At the RPBE level, a periodically ordered alloy containing 1 B_Ga per 8 Ga lattice sites in gallium arsenide (GaAs) (F4̄3m) (neutral Ga₇BAs₈ supercell, space group F4̄3m, (111)[112̄] shear, all other stress components relaxed) (remark: not checked against measurements; earlier instabilities weren't tested) shows an ideal shear strength (first peak of the true stress) of 5.32 GPa, an engineering shear strain at the peak stress of 28 % and a change in the ideal shear strength from the pure host's of 0.3 %.
According to RPBE, silicon carbide (SiC) (P6₃mc) (polytype 4H, shear plane (101̄0), shear direction [0001], other σij = 0) (remark: the same calculation in r2SCAN missed its lab check; the crystal gives way abruptly) has an ideal shear strength (first peak of the true stress) of 33.5 GPa.
According to r2SCAN, a periodically ordered alloy containing 1 Sc_Ga per 2 Ga lattice sites in gallium nitride (GaN) (P6₃mc) (WZ, GaScN₂ cell, P3m1, net charge 0, full Sc (0001) planes, pure shear on the (101̄0)[1̄21̄0] slip system, other σij relaxed) (remark: not checked against measurements; earlier instabilities weren't tested) has an ideal shear strength (first peak of the true stress) of 8.26 GPa, an engineering shear strain at the peak stress of 17.5 % and a change in the ideal shear strength from the pure host's of -60.1 %.
According to HSE06 on r2SCAN geometries, Si (Fd-3m) (in shear on (110) along [001], other stresses relaxed) (remark: the same calculation in r2SCAN missed its lab check) has an ideal shear strength (estimated at r2SCAN's peak strain) of 19.3 GPa.
At the RPBE level, molybdenum disilicide (MoSi₂) (I4/mmm) (C11b-type, sheared along [110] on the (001) plane, remaining stresses relaxed to zero) (remark: the same calculation in r2SCAN missed its lab check) shows an ideal shear strength (first peak of the true stress) of 32.1 GPa.
At the HSE06 on r2SCAN geometries level, a periodically ordered alloy containing 1 Si_Al per 8 Al lattice sites in aluminum nitride (AlN) (P6₃mc) (wurtzite-type, uncharged Al₇SiN₈ cell in space group P3m1, under pure shear stress along [1̄21̄0] on (101̄0), remaining stresses relaxed) (remark: not checked against measurements; earlier instabilities weren't tested) shows an ideal shear strength (estimated at r2SCAN's peak strain) of 18.1 GPa.
At the RPBE level, copper (Cu) (Fm3̄m) (under (001)[110] shear, all other stress components relaxed) (remark: the same calculation in r2SCAN missed its lab check; in r2SCAN an instability sets in before the peak) shows an ideal shear strength (first peak of the true stress) of 8.21 GPa.
At the r2SCAN level, tantalum nitride (TaN) (Fm3̄m) (under (110)[11̄0] shear, all other stress components relaxed) (remark: this method missed its lab check; in r2SCAN the structure is unstable, or nearly so, even before it's strained; earlier instabilities weren't tested) shows an ideal shear strength (first peak of the true stress) of 23.0 GPa and a ratio of the ideal strength to the shear modulus of 0.074.